Computed values

Rb2WF4Cl2 (C2/m), (010) surface, 6.2 Å film / r2SCAN / surface energy γ: 0.30 J/m2
Pd₆Ge₂S (101̄0) surface (P6̄2m, #189), 17.9 Å thick / r²SCAN+SOC / mean density of states in a window of roughly ±0.2 eV centred on E_F: 0.408 states/eV per atom
Fe3Si (Fm-3m), Cu substituting for Si, 1 in 8 / PBEsol+DMFT / maximum PM-phase persistent d-shell moment: 2.291 μ_B / max. d-shell μ_inst: 2.576 μ_B
AgCu₂Al₄ (R3̄m, #166), neutral Cu vacancy, 28-atom cell, μ_i = μ_i(pure element) / HSE06 (remark: doubtful: it includes the strain energy of another functional's geometry) / energy of formation: 0.90 eV
CaTl₃ (311) surface (Pm3̄m, #221), 4.3 Å thick / HSE06 (remark: doubtful: it includes the strain energy of another functional's geometry) / surface energy γ: 0.54 J/m2
TiPdIn (P63/mmc), neutral N interstitial, 36-atom cell, from the pure elements / HSE06 (remark: doubtful: it includes the strain energy of another functional's geometry) / energy of formation: 0.03 eV
ZrTiSn (I4/mmm, #139) / PBEsol (remark: doubtful) / largest local spin magnetic moment μ_spin: 0.216 μ_B
Sc₃CAs (Cmcm, #63), Sc-site La (14-fold site), x_La = 8.33% / PBEsol / mean density of states in a window of roughly ±0.4 eV centred on E_F: 0.786 states/eV per atom
Au5Cu4 (I4/mmm) / PBEsol / ΔH_f: -0.04 eV/atom
monoclinic FeAsO₄ / OFR2 (remark: not the ground state) / calculated bandgap energy: 0.93 eV
WMn₂ (Fd3̄m, #227), neutral antisite W on the Mn sublattice, supercell of 24 atoms, under tungsten-rich conditions / LAK (remark: doubtful: it includes the strain energy of another functional's geometry) / energy of formation: 1.43 eV
MgYCu (Pbcm, #57), Mg-site Au, substituted fraction x = 1/8 / HSE06 / mean density of states in a window of roughly ±0.4 eV centred on E_F: 0.528 states/eV per atom